Computed values

amorphous 1:4:1 indium-gallium-zinc oxide, H atom (neighbours Ga at 1.60 Å (which has 3 O), In at 2.12 Å (5 O); nearest O at 2.51 and 2.75 Å) at an O vacancy holding one H (charge -1; as H on metal; the missing O was bonded to 1 In, 1 Ga and 1 Zn; nearest metals Ga at 1.7 Å, In at 2.0 Å, Zn at 2.2 Å, Ga at 3.2 Å and Ga at 3.7 Å) / r2SCAN (remark: such values missed their lab check, which had only other elements; a learned potential made the glass; metals trap two of the electrons, and in HSE06 such forms are almost never as stable as charge +1) / ²H NMR quadrupolar coupling parameter C_Q: 0.077 MHz / asymmetry parameter of the nuclear quadrupole interaction: 0.11
cleavage of the Zr–O bond by aqueous F⁻ in the Zr(OH)3-OZr(OH)3 cluster model of ZrO2, no additional explicit H2O molecules, 1 mol/L etchant, path in which the incoming group first binds to the metal / ωB97M-V/SMD//B3LYP-D4 (remark: this method missed its lab check; the metal has fewer neighbors than in many solids, so may react far more easily than its film; the metal may hold too few waters; with so few waters the barrier may be far off; ωB97M-V's barriers on metals are below measured ones; forms with a further bridge, which can be much lower, were left out) / gas-phase ΔE_el part of the activation Gibbs energy at 25 °C: 84.5 kJ/mol / ΔΔG‡_solv (continuum model, 25 °C): 0.2 kJ/mol / vibrational zero-point term in the activation Gibbs energy at T = 25 °C: 5.4 kJ/mol / thermal correction to ΔH‡ at 25 °C (ZPE not included): -6.2 kJ/mol / entropic component of the activation free energy (−TΔS, 25 °C): 12.4 kJ/mol
Cd-doped wurtzite ZnS with Cd on 4.17% of cation sites, 0 GPa, Zn46Cd2S48 quasirandom supercell, single configuration / r2SCAN (remark: not checked against measurements) / unit-cell dimension a: 3.821 Å / c: 6.270 Å
S on one Ti site 2.2 Å below the TiN(100) surface, S shifts off the site during geometry optimization / rev-vdW-DF2 (remark: this method missed its lab check on pure metals; run without spin, though it may be magnetic; metastable, as the impurity lies over 1 eV lower away from the site) / formation energy of substitutional S on the Ti site relative to H2S(g) − H2(g) and Ti(s): 7.74 eV / energy of segregation from the corresponding site 4.2 Å deep to this site (negative if favorable): 0.13 eV
diffusion of the pair of substitutional Nb and a vacancy on Al sites in bulk L12 Al3Sc / r2SCAN (remark: not checked against measurements) / E_m: 1.36 eV
amorphous In-Zn oxide (In:Zn = 1:2), Zn atom (bonded to 3 O and 1 H; to 4 O without the defect; 1.71 Å from the defect) at interstitial H (charge -1; as H on metal; nearest metals Zn at 1.6 Å, Zn at 1.7 Å, In at 2.8 Å, Zn at 2.8 Å and Zn at 3.3 Å) / r2SCAN (remark: such values missed their lab check; a learned potential made the glass; usually not the lowest form at this charge) / ⁶⁷Zn quadrupole coupling constant (C_Q): 22.7 MHz / asymmetry parameter of the nuclear quadrupole interaction: 0.38
Si-I, substitutional Sn atom paired with a Cu interstitial, charge 0, spin 1/2, about C2v symmetry, nucleus: Si with 4 Si at 2.36 to 2.39 Å and 1 Cu at 2.44 Å, 2.44 Å from the atom with the most spin, mean of 2 alike / DD-PBE0 on HSE06 geometries (remark: probably depends on the cell's size) / net unpaired spin inside the atomic Voronoi polyhedron: 0.019 electrons
hexagonal La2O3, N-on-O substitution, charge +4, at a 4-fold site of O, C1 but nearly Cs symmetry, local vibrational mode: the 3rd highest of 3, mostly of atoms other than the defect's N / PBEsol at r2SCAN's lattice (remark: its lab check passed, but had no case like this) / harmonic wavenumber ν̃: 638 cm-1
In-Ga-O in the amorphous phase (In:Ga at. ratio 1:1), O atom (bonded to 2 In and 1 Ga; 2.29 Å from the defect) at an O vacancy holding two H (charge +2; as one H on metal and a hydroxyl; the missing O was bonded to 3 Ga; nearest metals Ga at 1.9 Å, Ga at 2.0 Å, Ga at 2.4 Å, In at 3.3 Å and Ga at 3.3 Å) / LAK on r2SCAN geometries (remark: such values missed their lab check; a learned potential made the glass) / ¹⁷O quadrupolar coupling constant C_Q: -3.30 MHz
GaInO4Zn, PKA on the O sublattice, Ga/Zn-ordered layered cell with b shortest and c longest, coordinated by 2 Ga and 2 Zn, 182-atom cell, 0 K, kick direction [1 -0.3 -0.75], 42° off the closest bond direction, missing the O atom 2.6 Å downrange by 0.3 Å, one MD trajectory at 24.8 eV recoil energy / r2SCAN molecular dynamics (remark: may be off, as a trajectory didn't conserve energy well; may depend on the k-points and the cell's size) / excess potential energy over the defect-free crystal at t = 2.6 fs: 1.51 eV / excess potential energy over the defect-free crystal at t = 3.91 fs: 3.47 eV / excess potential energy over the defect-free crystal at t = 5.93 fs: 7.46 eV / excess potential energy over the defect-free crystal at t = 8.1 fs: 10.53 eV / excess potential energy over the defect-free crystal at t = 12.36 fs: 10.79 eV / excess potential energy over the defect-free crystal at t = 18.45 fs: 8.66 eV
wurtzite ZnO [P63mc], Ag on Zn's site next to F on O's site, in its lowest form at each charge / HSE06 (remark: not checked against measurements) / formation energy change ΔE_form at the VBM for defect charge +1 and a -1.5% hydrostatic change in cell volume: 154 meV / formation energy change ΔE_form at the VBM for defect charge +1 and a +1.5% hydrostatic change in cell volume: -153 meV / formation energy at -2% (001) biaxial strain relative to the unstrained crystal, charge state +1, Fermi level at the valence band maximum: 360 meV / formation energy at +2% (001) biaxial strain relative to the unstrained crystal, charge state +1, Fermi level at the valence band maximum: -386 meV / change in defect formation energy at -1% strain under uniaxial stress along [100] for charge state +1, most favorable orientation, Fermi level at the VBM: 55 meV / change in defect formation energy at +1% strain under uniaxial stress along [100] for charge state +1, most favorable orientation, Fermi level at the VBM: -64 meV
the reaction TiI4* → TiI3* + I* on Al-terminated γ-TiAl(110) precovered with 3.7 CH3CH(CH2)CH3 per nm², 1.37 nm² cell / optB88-vdW//rev-vdW-DF2 (remark: the same calculation in rev-vdW-DF2 missed its lab check on clean surfaces' barriers; the surface itself rearranges; the layer rearranges into a higher form than its reference, and a lower one may exist; may include a further rebuilding of the surface; it binds differently on the clean surface; DFT didn't follow the whole path; the clean surface's value is doubtful) / transition-state destabilisation relative to the clean surface, both energies referenced to the gas (positive = less stable): 1.53 eV
monoclinic HfO2 [P21/c], Al-on-Hf substitution paired with a S-on-O substitution, charge +3, at a 3-fold site of O, C1 symmetry, local vibrational mode: the 2nd highest of 2, mainly a stretch of O-S / r2SCAN (remark: its lab check passed, but had no case like this; may lie within the host's longitudinal optical band) / harmonic wavenumber ν̃: 852 cm-1 / ω_harm (³²S → ³⁴S at the defect S atom): 846 cm-1
In-Zn-O in the amorphous phase (In:Zn at. ratio 5:1), O atom (bonded to 4 In; 2.91 Å from the defect) at an O vacancy (charge 0; the missing O was bonded to 3 In; nearest metals In at 2.3 Å, In at 2.3 Å, In at 2.4 Å, In at 2.8 Å and In at 3.2 Å) / r2SCAN (remark: such values missed their lab check; a learned potential made the glass) / ¹⁷O quadrupolar coupling constant C_Q: 2.49 MHz / asymmetry parameter of the nuclear quadrupole interaction: 0.37
Si2W [I4/mmm], S diffusing interstitially, easiest diffusion direction, lying in (001) / PBEsol + harmonic transition-state theory on rescaled r2SCAN geometries and vibrations (remark: not checked against measurements; most of the impurity would be trapped at vacancies, so a measured diffusivity would be lower) / base-10 logarithm of the diffusivity D (m²/s) at 100 °C: -22.0 / base-10 logarithm of the diffusivity D (m²/s) at 400 °C: -15.0 / base-10 logarithm of the diffusivity D (m²/s) at 800 °C: -11.8 / diffusion E_a (local Arrhenius slope, 400 °C): 1.16 eV / log₁₀ of the diffusivity prefactor in m²/s at 400 °C: -6.4
α-cristobalite SiO2(101) with a single-silanol density of 4.9 nm⁻², band of the bend of OH bonded to Si (mixed with the Si-O stretch of OH bonded to Si; motion of the slab's own bonds; the 3rd highest in wavenumber of 3 such; one mode per cell) at the reacting site before the step O-Ru(C5H5)(CO)2* + H2O → O-Ru(OH)(CO)2* + CpH (earlier: RuCpEt(CO)2 binds at O-H and loses Et as C2H6), cell covering 1.6 square nanometres / rev-vdW-DF2 (remark: such values missed their lab check in r2SCAN+rVV10) / band position (harmonic approximation): 859 cm-1
reaction Hf(CH3OH)(MeCp)2N* → Hf(MeCp)2N* + CH3OH* on Hf/N-terminated HfN(100) / rev-vdW-DF2 (remark: this method puts whole depositions too far uphill; an adsorbate's ring lies on the surface, and has nearly left its metal) / ΔE_rxn (species adsorbed separately): -0.45 eV
Ga-Zn-O in the amorphous phase (Ga:Zn at. ratio 1:5), Zn atom (bonded to 4 O and 1 H; to 4 O without the defect; 1.78 Å from the defect) at interstitial H (charge -1; as H on metal; nearest metals Zn at 1.8 Å, Zn at 1.8 Å, Zn at 2.6 Å, Zn at 2.8 Å and Zn at 2.8 Å) / HSE06 on r2SCAN geometries (remark: such values missed their lab check; a learned potential made the glass; usually not the lowest form at this charge) / ⁶⁷Zn quadrupole coupling constant (C_Q): 18.2 MHz
α-Ga2O3 (R-3c) doped with Nb on 1.56% of the Ga sites (6.5×10²⁰ cm⁻³), periodic dopants in charge state q = 0, undoped lattice parameters from r2SCAN / r2SCAN (remark: not checked against measurements; dopant states pin the Fermi level, so the carrier count is an estimate) / change in Fermi level penetration into the conduction band caused by the spin–orbit interaction (undoped host, rigid-band model, matched electron concentration): 0.000 eV
gaseous Ta(NtBu)(NH2)2, name: diamido(tert-butylimido)tantalum / binary-encounter-Bethe (BEB) theory on G0W0 levels//ωB97X-D3(BJ) (remark: not checked against measurements) / total electron-impact ionization cross section at 50 eV: 25.2 Å² / total electron-impact ionization cross section at 70 eV: 26.3 Å² / total electron-impact ionization cross section at 100 eV: 25.4 Å² / total electron-impact ionization cross section at 200 eV: 19.9 Å² / total electron-impact ionization cross section at 500 eV: 11.6 Å² / total electron-impact ionization cross section at 1000 eV: 7.02 Å²
oxidative addition of HBr to Ir(acac)(CO)2 to form IrH(acac)Br(CO)2 in the gas phase, acac: acetylacetonate / ωB97X-D3(BJ) / activation entropy at 298 K and 1 bar relative to the separated reactants on the singlet surface: -142.3 J/(mol K) / zero-point vibrational energy contribution to the enthalpy of activation from separated reactants along the singlet path: 1.8 kJ/mol
cubic O3Y2 [Ia-3], Ti diffusing interstitially, path: the lowest for long-range travel, charge +2 / PBEsol (remark: the supercell may bias an open shell's anisotropy; not checked against measurements) / lowest principal value of the elastic dipole difference, saddle point minus orientation-averaged ground state (positive = expansive): -4.8 eV / intermediate principal component of the activation elastic dipole, saddle point minus orientation-averaged ground state (positive if it expands the crystal): 5.5 eV / highest principal value of the activation elastic dipole tensor (saddle point minus orientation-averaged ground state, positive for expansion): 10.3 eV
reactant complex of the gas-phase oxidative addition Pt(acac)2 + N2H4 → Pt(acac)2(NH2)2, singlet; acac: acetylacetonate / ωB97X-D3(BJ) / entropy change from the isolated reactants at 298 K and 1 bar: -143.1 J/(mol K) / Hirshfeld partial charge summed over the first reactant's atoms: -0.20 e
dissociation of adsorbed cyclo[CH(SiH)CHCHCHCH] into adsorbed Cp and adsorbed SiH on Mo/Si-terminated tetragonal MoSi2(110) / rev-vdW-DF2 (remark: not checked against measurements) / ΔE_rxn (species adsorbed separately): 0.06 eV